First-principles data

Ba2AuUS5 in Cmc21; r2SCAN+rVV10; Au–S nearest-neighbor distance 2.39 Å; U–S nearest-neighbor distance 2.59 Å; Ba–S nearest-neighbor distance 3.04 Å
BaSbSe2F in P4/nmm; r2SCAN+rVV10; barium electric field gradient (V_zz) 2.71 ×10²¹ V/m²; asymmetry parameter of the electric field gradient at Ba 0.00; Ba quadrupolar coupling constant C_Q (absolute value) 15.5 MHz; highest Ba NQR frequency 7.73 MHz; antimony electric field gradient (V_zz) -20.1 ×10²¹ V/m²; asymmetry parameter of the electric field gradient at Sb 0.00